Simulation summary

r²SCAN predicts that Na2Pd3 (Immm) has a density of states within about 0.2 eV of the Fermi energy of 0.442 states/eV per atom, a polycrystalline shear modulus in the Voigt-Reuss-Hill approximation of 14.93 GPa, an E_Hill of 41.06 GPa, a ν_H of 0.374, a longitudinal wave speed c_L in a polycrystal of 3.526 km s⁻¹ and a transverse elastic wave velocity in the polycrystal of 1.579 km s⁻¹. r²SCAN predicts that Cu5Pt (P4/mmm) has a density of states within about 0.2 eV of the Fermi energy of 0.320 states/eV per atom, a directionally averaged bare plasma frequency of 7.114 eV, an unscreened plasma energy in the basal plane of 7.145 eV, a bare c-axis plasma frequency ω_p,c of 7.053 eV, a direction-averaged ρλ of 8.614 10⁻¹⁶ Ω m² and a resistivity–mean free path product in the basal plane of 8.131 10⁻¹⁶ Ω m². HSE06 gives Ti2CGe MAX phase (P63/mmc) (+1.5% biaxial strain in the (10-10) plane, other dimensions held) a density of states within about 0.2 eV of the Fermi energy of 0.302 states/eV per atom, an energy relative to the unstrained structure of 7.796 meV atom⁻¹ and a direction-averaged in-plane stress σ_ip (positive for tension) of 6.120 GPa. PBEsol predicts that CNSi2Zr4 (P-3m1) has a density of states within about 0.2 eV of the Fermi energy of 0.358 states/eV per atom. HSE06 gives NbCuAl (P4/nmm) a density of states within about 0.2 eV of the Fermi energy of 0.417 states/eV per atom. LDA gives Pt2S3Te (P3m1) ((0001) biaxial strain, ε = -1.5%) a density of states within about 0.2 eV of the Fermi energy of 0.220 states/eV per atom. r²SCAN gives La2Rh4NiPdB2 (I4/mmm) (+1.5% uniaxial strain along [001]) a density of states within about 0.2 eV of the Fermi energy of 0.184 states/eV per atom, an energy relative to the unstrained structure of 2.241 meV atom⁻¹ and a longitudinal stress in uniaxial tension (+) or compression (−) of 3.063 GPa. LAK gives CuCdAs (P63mc) a density of states within about 0.2 eV of the Fermi energy of 0.058 states/eV per atom. PBEsol gives Ba3OZn (Pm-3m) (lattice parameters set to Ca3ZnO values) a density of states within about 0.2 eV of the Fermi energy of 0.930 states/eV per atom. LDA predicts that Ag4Br2ClH (P2/m) has a density of states within about 0.2 eV of the Fermi energy of 0.019 states/eV per atom. r²SCAN predicts that CoLaSi (I41md) (lattice parameters set to LaPdSi values) has a density of states within about 0.2 eV of the Fermi energy of 1.024 states/eV per atom. HISS+SOC predicts that Cu2GaZr (Fm-3m) (uniaxial [111] strain of -2.25%, laterally clamped) has a density of states within about 0.2 eV of the Fermi energy of 0.221 states/eV per atom, a mean carrier speed at the Fermi energy of 9.871 10⁵ m/s, an energy relative to the unstrained structure of 5.874 meV atom⁻¹ and a longitudinal stress in uniaxial tension (+) or compression (−) of -5.974 GPa. optB88-vdW predicts that Al3Cu4W (P4/mmm) has a density of states within about 0.2 eV of the Fermi energy of 0.299 states/eV per atom. TM gives NbNiGe (F-43m) (on the lattice of NbNiSn) a density of states within about 0.2 eV of the Fermi energy of 1.101 states/eV per atom, a mean carrier speed at the Fermi energy of 2.604 10⁵ m/s and a largest single-site spin moment (m_max) of 0.000 Bohr magnetons. HISS+SOC gives IrTi5 (P4/mmm) a density of states within about 0.2 eV of the Fermi energy of 0.685 states/eV per atom. LDA predicts that As2In5N2P (R3m) (+2.4% (0001) biaxial strain, out-of-plane dimension fixed) has a density of states within about 0.2 eV of the Fermi energy of 0.095 states/eV per atom. LDA gives YAl2 (P6/mmm) (remark: doubtful) a density of states within about 0.2 eV of the Fermi energy of 0.373 states/eV per atom. AM05 gives CrPt4V (Pmmm) (uniaxial strain ∥ [010]: -1.5%) a density of states within about 0.2 eV of the Fermi energy of 0.872 states/eV per atom, a spin polarisation of the electronic states near the Fermi level of 18.07 % and a largest single-site spin moment (m_max) of 1.645 Bohr magnetons. PBEsol predicts that AgSn (Pmma) has a density of states within about 0.2 eV of the Fermi energy of 0.317 states/eV per atom, a mean carrier speed at the Fermi energy of 10.84 10⁵ m/s, a directionally averaged bare plasma frequency of 7.943 eV and a direction-averaged ρλ of 9.934 10⁻¹⁶ Ω m². PBEsol gives HfZrSnC (P63mc) a density of states within about 0.2 eV of the Fermi energy of 0.390 states/eV per atom, a polycrystalline shear modulus in the Voigt-Reuss-Hill approximation of 93.37 GPa, an E_Hill of 230.4 GPa, a second-order elastic constant C11 of 257.9 GPa, a second-order elastic constant C12 of 64.82 GPa and a second-order elastic constant C13 of 98.50 GPa. SCAN predicts that rutile iridium dioxide (uniaxial strain ∥ [110]: -2%) has a density of states within about 0.2 eV of the Fermi energy of 0.461 states/eV per atom. PBEsol predicts that Ta2VW3 (P4/mmm) (lattice parameters set to TiTa2W3 values) has a density of states within about 0.2 eV of the Fermi energy of 0.815 states/eV per atom, a directionally averaged bare plasma frequency of 7.415 eV, an unscreened plasma energy in the basal plane of 7.619 eV, a bare c-axis plasma frequency ω_p,c of 6.991 eV, a direction-averaged ρλ of 6.527 10⁻¹⁶ Ω m² and a resistivity–mean free path product in the basal plane of 6.138 10⁻¹⁶ Ω m². HSE06 gives MoP2 (molybdenum diphosphide) (C2/m) (+3% (001) biaxial strain, out-of-plane dimension fixed) a density of states within about 0.2 eV of the Fermi energy of 0.164 states/eV per atom, an energy relative to the unstrained structure of 35.31 meV atom⁻¹ and a direction-averaged in-plane stress σ_ip (positive for tension) of 12.24 GPa. r²SCAN gives AgInSn2 (P4/mmm) a density of states within about 0.2 eV of the Fermi energy of 0.402 states/eV per atom and a mean carrier speed at the Fermi energy of 9.729 10⁵ m/s. r²SCAN predicts that PPdSr (P-6m2) has a density of states within about 0.2 eV of the Fermi energy of 0.430 states/eV per atom, a mean carrier speed at the Fermi energy of 6.210 10⁵ m/s, a directionally averaged bare plasma frequency of 4.943 eV, an unscreened plasma energy in the basal plane of 5.952 eV, a bare c-axis plasma frequency ω_p,c of 1.560 eV and a direction-averaged ρλ of 15.73 10⁻¹⁶ Ω m². BLYP gives CN3VW3 (P3m1) a density of states within about 0.2 eV of the Fermi energy of 0.417 states/eV per atom. TM gives NiB (nickel monoboride) (I41/amd) a density of states within about 0.2 eV of the Fermi energy of 0.562 states/eV per atom and an energy relative to the Cmcm phase of 16.10 meV atom⁻¹. PBEsol gives InY2Zn (Amm2) a density of states within about 0.2 eV of the Fermi energy of 1.029 states/eV per atom, a mean carrier speed at the Fermi energy of 2.607 10⁵ m/s, a polycrystalline shear modulus in the Voigt-Reuss-Hill approximation of 34.88 GPa, an E_Hill of 88.22 GPa, a directionally averaged bare plasma frequency of 3.053 eV and a direction-averaged ρλ of 19.35 10⁻¹⁶ Ω m². PBEsol gives AsBa4BiPb2Sb2 (Pm) (lattice parameters set to Ba4Hg2BiAsSb2 values) a density of states within about 0.2 eV of the Fermi energy of 0.262 states/eV per atom. PBEsol predicts that Au2SbTe (P-6m2) (lattice parameters set to Cu2SbTe values) has a density of states within about 0.2 eV of the Fermi energy of 0.317 states/eV per atom, a directionally averaged bare plasma frequency of 8.006 eV, an unscreened plasma energy in the basal plane of 7.840 eV, a bare c-axis plasma frequency ω_p,c of 8.328 eV, a direction-averaged ρλ of 9.765 10⁻¹⁶ Ω m² and a resistivity–mean free path product in the basal plane of 10.11 10⁻¹⁶ Ω m². rev-vdW-DF2 predicts that GeNi2Pd2Si (P4mm) has a density of states within about 0.2 eV of the Fermi energy of 0.163 states/eV per atom. r²SCAN+D3(BJ) gives AtO2Sb (Cmcm) ((001) biaxial strain, ε = +2%) a density of states within about 0.2 eV of the Fermi energy of 0.374 states/eV per atom, an energy relative to the unstrained structure of 9.475 meV atom⁻¹ and a direction-averaged in-plane stress σ_ip (positive for tension) of 3.459 GPa.